Computed values

Sc/AlN(6 ML)/GaN at +0% strain with In in channel plane 6
functional: PBE
remark: planes in order from the GaN
sheet density: 22.7 10¹²/cm²
mean barrier height ⟨Φ$_{B}$⟩: 1.36 eV
smallest buckling amplitude among the nitride planes: 0.58 angstrom
depth of the electron gas: 11.9 angstrom
energy spacing of the quantised sub-bands: 0.691 eV

Ba$_{2}$IrGa(0 0 1) surface in Pmmn
functional: DFT-r2SCAN
workfunction: 1.86 eV